Calculations on CaRh3Sn2 (space group P6mm) with r2SCAN yield a modulus of rigidity of 61.9 GPa, a tensile modulus of 158 GPa, a Poisson coefficient of 0.28, a density of 8.14 g cm⁻³, a hydrostatic bulk modulus of 116 GPa and a universal elastic anisotropy index of 0.10.
Calculations on Hf4Mn (space group I4/m) with r2SCAN yield a calculated band gap with SOC of 0.00 eV.
With r2SCAN, we obtain for CrCm6Si2S14 (space group P3) a shortest Si–S bond length of 2.09 Å, a shortest Cr–S bond length of 2.55 Å and a closest curium–sulfur separation of 2.78 Å.
Calculations on K3Au5Pb (space group Imma) with r2SCAN yield a number of 3p electrons per potassium atom in filled states of 6.0, a centroid of the occupied K 3p PDOS (E_F = 0) of -15.26 eV, a number of 5d electrons per gold atom in filled states of 9.8, a centroid of the occupied Au 5d PDOS (E_F = 0) of -4.34 eV, a number of 6s electrons per lead atom in filled states of 1.7 and a centroid of the occupied Pb 6s PDOS (E_F = 0) of -8.85 eV.
Calculations on Dy(IO3)3·2H2O (space group P-1) with r²SCAN+rVV10 yield a single-crystal elastic constant C11 of 99.1 GPa, a single-crystal elastic constant C12 of 18.1 GPa, a single-crystal elastic constant C13 of 22.5 GPa, a single-crystal elastic constant C22 of 44.7 GPa, a single-crystal elastic constant C23 of 11.9 GPa and a single-crystal elastic constant C33 of 73.4 GPa.
With r2SCAN, we obtain for Ba2Pd4GeAs3 (space group P-4m2) a number of 4p electrons per germanium atom in filled states of 2.8, a centroid of the occupied Ge 4p PDOS (E_F = 0) of -2.90 eV, a number of 4s electrons per arsenic atom in filled states of 1.7, a centroid of the occupied As 4s PDOS (E_F = 0) of -11.08 eV, a number of 4p electrons per arsenic atom in filled states of 3.9 and a centroid of the occupied As 4p PDOS (E_F = 0) of -3.24 eV.
With r2SCAN, we obtain for CuAsSe (space group Pbcn) an avg. Bader vol. (Cu) of 15.2 Å3, an avg. Bader vol. (As) of 22.6 Å3 and an avg. Bader vol. (Se) of 26.4 Å3.
With r2SCAN, we obtain for SrCuF6 (space group P-1) a Cu NQCC (absolute value) of 70.8 MHz and a position of the highest-frequency peak in the copper NQR spectrum of 35.5 MHz.
With r2SCAN, we obtain for KLiSeF6 (space group P312) a V/N of 15.4 Å^3/atom.
With r2SCAN, we obtain for Sc2ZrRu3Si3 (space group Amm2) an avg. Bader vol. (Sc) of 10.0 Å3, an avg. Bader vol. (Zr) of 12.9 Å3, an avg. Bader vol. (Ru) of 19.4 Å3 and an avg. Bader vol. (Si) of 16.3 Å3.
Calculations on YbIrIn5 (space group P4/mmm) with r2SCAN yield a number of 5s electrons per indium atom in filled states of 1.0, a centroid of the occupied In 5s PDOS (E_F = 0) of -5.81 eV, a number of 5p electrons per indium atom in filled states of 1.9 and a centroid of the occupied In 5p PDOS (E_F = 0) of -3.35 eV.
Calculations on CsYW2O8 (space group P-3m1) with HSE06 yield a calculated energy band gap of 6.19 eV.